compound & space group & case & method & E$_{vac}$ − E$_{CBM}$ [eV] \\
\hline
ordered Cd$_{0.6}$Zn$_{0.4}$S & C2, #5 & (1 0 0) surface, 4.5 Å thin film & DFT (r2SCAN) & 4.0 \\
LaCoC$_{2}$ & Cc, #9 & (0 1 0) surface, 13.5 Å thin film & DFT (PBEsol) & 3.0 \\
SrBi$_{2}$O$_{6}$ & P$\bar{3}$1m, #162 & (11$\bar{2}$0) surface, 5.6 Å thin film & HSE06@PBE & 5.9 \\
ordered In$_{0.5}$Al$_{0.5}$Sb & R3m, #160 & (11$\bar{2}$0) surface, 4.5 Å thin film & DFT (r2SCAN) & 3.7 \\
Hf$_{4}$PtS$_{10}$ & C2/m, #12 & 2D slab, 1 layer thick & vdW-DF-C09 & 5.2 \\
Y$_{2}$Sc$_{4}$Sn$_{3}$O$_{2}$ & I4/mmm, #139 & (1 0 1) surface, 8.5 Å thin film & r²SCAN+D3(BJ) & 2.9 \\
BeCN$_{2}$ & I$\bar{4}$m2, #119 & (1 0 0) surface, 11.8 Å thin film & MGGAC & 1.7 \\
In$_{3}$GaAlSb$_{5}$ & Imm2, #44 & (1 0 0) surface, 6.8 Å thin film & vdW-DF3-opt1 & 4.6 \\
CoOsF$_{6}$ & R$\bar{3}$, #148 & (11$\bar{2}$0) surface, 13.0 Å thin film & hybrid DFT (HSE06) & 6.3 \\
Cu$_{2}$InAlTe$_{4}$ & I$\bar{4}$, #82 & (1 0 0) surface, 6.1 Å thin film & hybrid DFT (HSE06) & 3.8 \\
NaAuI$_{3}$ & C2/m, #12 & (0 1 0) surface, 8.1 Å thin film & DFT (PBEsol) & 5.2 \\
LaFeF$_{6}$ & Fm$\bar{3}$m, #225 & (0 0 1) surface, 12.8 Å thin film & DFT (PBEsol) & 6.0 \\
CdZnO2 & Pna21 & (010) surface, 6.9 Å film & HLE16 & 4.7 \\
Cu$_{2}$SnCl$_{6}$ & R$\bar{3}$, #148 & 2D slab, 1 layer thick & r²SCAN+D3(BJ) & 5.0 \\
Tl2HfSe3 & P21/m & (010) surface, 7.9 Å film & hybrid DFT (HSE06) & 3.1 \\
GaAl$_{2}$P$_{3}$ & P31m, #157 & (10$\bar{1}$0) surface, 11.6 Å thin film & HSEsol & 3.8 \\